Computed values

Zn substituting for Ti at the (131) twin boundary in C54 TiSi2, 1.37 solute atoms per nm², with a the shortest axis and c the longest by DFT-PBEsol (remark: not checked against measurements) => segregation energy from the same sort of site in bulk TiSi2 (negative if bound) (most stable site) -0.67 eV